First-principles data

Task: estimate the AMSET without the carriers' screening of phonons (r²SCAN's bands fitted to HSE06's, with spin-orbit coupling) result for Bi6O12W in R-3 (temperature: 900, bands: hse06, carriers: electrons, doping: 19).
Answer: AMSET-calculated electron mobility μe at 900 K 2 cm²/(V s), μe (AMSET, 900 K, second-best axis) 2 cm²/(V s), ratio of POP to total scattering rate for electrons in the pristine crystal at T = 900 K 99 %, inverse electron lifetime due to polar phonons in the impurity-free crystal at 900 K 491.8 per ps, μe (n = 10¹⁹ cm⁻³, 900 K, AMSET) 2 cm²/(V s) and σ (AMSET, ne = 10¹⁹ cm⁻³, T = 900 K) 4 S/cm

Q: What does AMSET without the carriers' screening of phonons (r²SCAN's bands fitted to HSE06's, with spin-orbit coupling) give for MgHgCd2S4 in I-42m?
A: The AMSET-calculated electron mobility μe at 900 K is 31 cm²/(V s), the (S²σ)_max (n-type, T = 900 K, AMSET) is 3.4 μW/(cm K²), the n-type Seebeck coefficient S (10¹⁹ cm⁻³, 900 K, AMSET) is -241 μV/K, the peak n-type ZT at 900 K with an assumed lattice thermal conductivity is 0.25, the μe (AMSET, 900 K, second-best axis) is 31 cm²/(V s) and the inverse electron lifetime due to polar phonons in the impurity-free crystal at 900 K is 230.5 per ps.

Q: What does AMSET without the carriers' screening of phonons (r²SCAN's bands fitted to HSE06's, with spin-orbit coupling) give for As2O8Pb3 in P21/c (temperature: 900, bands: hse06, carriers: electrons, doping: 19)?
A: The AMSET-calculated electron mobility μe at 900 K is 0.0 cm²/(V s), the μe (AMSET, 900 K, second-best axis) is 0.0 cm²/(V s), the ratio of POP to total scattering rate for electrons in the pristine crystal at T = 900 K is 96 %, the inverse electron lifetime due to polar phonons in the impurity-free crystal at 900 K is 1568.6 per ps, the μe (n = 10¹⁹ cm⁻³, 900 K, AMSET) is 0.0 cm²/(V s) and the σ (AMSET, ne = 10¹⁹ cm⁻³, T = 900 K) is 1 S/cm.

Task: estimate the AMSET without the carriers' screening of phonons (r²SCAN's bands fitted to HSE06's, with spin-orbit coupling) result for InKSiTe4 in I222 (temperature: 900, bands: hse06, carriers: electrons, doping: 19).
Answer: AMSET-calculated electron mobility μe at 900 K 15 cm²/(V s), μe (AMSET, 900 K, second-best axis) 15 cm²/(V s), ratio of POP to total scattering rate for electrons in the pristine crystal at T = 900 K 95 %, inverse electron lifetime due to polar phonons in the impurity-free crystal at 900 K 254.0 per ps, μe (n = 10¹⁹ cm⁻³, 900 K, AMSET) 14 cm²/(V s) and σ (AMSET, ne = 10¹⁹ cm⁻³, T = 900 K) 23 S/cm

Task: estimate the AMSET without the carriers' screening of phonons (r²SCAN's bands fitted to HSE06's, with spin-orbit coupling) result for B1 LaP (temperature: 900, bands: hse06, carriers: electrons, doping: 19).
Answer: AMSET-calculated electron mobility μe at 900 K 77 cm²/(V s), μe (AMSET, 900 K, second-best axis) 77 cm²/(V s), ratio of POP to total scattering rate for electrons in the pristine crystal at T = 900 K 94 %, inverse electron lifetime due to polar phonons in the impurity-free crystal at 900 K 107.0 per ps, μe (n = 10¹⁹ cm⁻³, 900 K, AMSET) 76 cm²/(V s) and σ (AMSET, ne = 10¹⁹ cm⁻³, T = 900 K) 503 S/cm

Q: What does AMSET without the carriers' screening of phonons (r²SCAN's bands fitted to HSE06's, with spin-orbit coupling) give for Cu3NaSe4Ti in P-43m (temperature: 900, bands: hse06, carriers: electrons, doping: 19)?
A: The AMSET-calculated electron mobility μe at 900 K is 3 cm²/(V s), the μe (AMSET, 900 K, second-best axis) is 3 cm²/(V s), the ratio of POP to total scattering rate for electrons in the pristine crystal at T = 900 K is 79 %, the inverse electron lifetime due to polar phonons in the impurity-free crystal at 900 K is 170.2 per ps, the μe (n = 10¹⁹ cm⁻³, 900 K, AMSET) is 2 cm²/(V s) and the σ (AMSET, ne = 10¹⁹ cm⁻³, T = 900 K) is 4 S/cm.

Task: estimate the AMSET without the carriers' screening of phonons (r²SCAN's bands fitted to HSE06's, with spin-orbit coupling) result for Pb3Se4Sr in Pm-3m (temperature: 900, bands: hse06, carriers: electrons, doping: 19).
Answer: AMSET-calculated electron mobility μe at 900 K 73 cm²/(V s), μe (AMSET, 900 K, second-best axis) 73 cm²/(V s), ratio of POP to total scattering rate for electrons in the pristine crystal at T = 900 K 99 %, inverse electron lifetime due to polar phonons in the impurity-free crystal at 900 K 167.3 per ps, μe (n = 10¹⁹ cm⁻³, 900 K, AMSET) 67 cm²/(V s) and σ (AMSET, ne = 10¹⁹ cm⁻³, T = 900 K) 114 S/cm

Task: estimate the AMSET without the carriers' screening of phonons (r²SCAN's bands fitted to HSE06's, with spin-orbit coupling) result for Tl3Ni4InO14 in R-3m (temperature: 900, bands: hse06, carriers: electrons, doping: 19).
Answer: AMSET-calculated electron mobility μe at 900 K 1 cm²/(V s), μe (AMSET, 900 K, second-best axis) 1 cm²/(V s), ratio of POP to total scattering rate for electrons in the pristine crystal at T = 900 K 89 %, inverse electron lifetime due to polar phonons in the impurity-free crystal at 900 K 378.3 per ps, μe (n = 10¹⁹ cm⁻³, 900 K, AMSET) 1 cm²/(V s) and σ (AMSET, ne = 10¹⁹ cm⁻³, T = 900 K) 1 S/cm

Task: estimate the AMSET without the carriers' screening of phonons (r²SCAN's bands fitted to HSE06's, with spin-orbit coupling) result for BrMoS in F-43m (temperature: 900, bands: hse06, carriers: electrons, doping: 19).
Answer: AMSET-calculated electron mobility μe at 900 K 21 cm²/(V s), μe (AMSET, 900 K, second-best axis) 21 cm²/(V s), ratio of POP to total scattering rate for electrons in the pristine crystal at T = 900 K 82 %, inverse electron lifetime due to polar phonons in the impurity-free crystal at 900 K 74.3 per ps, μe (n = 10¹⁹ cm⁻³, 900 K, AMSET) 16 cm²/(V s) and σ (AMSET, ne = 10¹⁹ cm⁻³, T = 900 K) 26 S/cm

Q: What does AMSET without the carriers' screening of phonons (r²SCAN's bands fitted to HSE06's, with spin-orbit coupling) give for Cu3TaTe4 in P-43m (temperature: 900, bands: hse06, carriers: electrons, doping: 19)?
A: The AMSET-calculated electron mobility μe at 900 K is 29 cm²/(V s), the μe (AMSET, 900 K, second-best axis) is 29 cm²/(V s), the ratio of POP to total scattering rate for electrons in the pristine crystal at T = 900 K is 74 %, the inverse electron lifetime due to polar phonons in the impurity-free crystal at 900 K is 30.6 per ps, the μe (n = 10¹⁹ cm⁻³, 900 K, AMSET) is 19 cm²/(V s) and the σ (AMSET, ne = 10¹⁹ cm⁻³, T = 900 K) is 31 S/cm.

Q: What does AMSET without the carriers' screening of phonons (r²SCAN's bands fitted to HSE06's, with spin-orbit coupling) give for HgS in C2/c (temperature: 900, bands: hse06, carriers: electrons, doping: 19)?
A: The AMSET-calculated electron mobility μe at 900 K is 8 cm²/(V s), the μe (AMSET, 900 K, second-best axis) is 9 cm²/(V s), the ratio of POP to total scattering rate for electrons in the pristine crystal at T = 900 K is 93 %, the inverse electron lifetime due to polar phonons in the impurity-free crystal at 900 K is 503.2 per ps, the μe (n = 10¹⁹ cm⁻³, 900 K, AMSET) is 8 cm²/(V s) and the σ (AMSET, ne = 10¹⁹ cm⁻³, T = 900 K) is 13 S/cm.

Q: What does AMSET without the carriers' screening of phonons (r²SCAN's bands fitted to HSE06's, with spin-orbit coupling) give for Hg2Ni3O8 in C2/m (temperature: 900, bands: hse06, carriers: electrons, doping: 19)?
A: The AMSET-calculated electron mobility μe at 900 K is 3 cm²/(V s), the μe (AMSET, 900 K, second-best axis) is 3 cm²/(V s), the ratio of POP to total scattering rate for electrons in the pristine crystal at T = 900 K is 91 %, the inverse electron lifetime due to polar phonons in the impurity-free crystal at 900 K is 249.2 per ps, the μe (n = 10¹⁹ cm⁻³, 900 K, AMSET) is 3 cm²/(V s) and the σ (AMSET, ne = 10¹⁹ cm⁻³, T = 900 K) is 5 S/cm.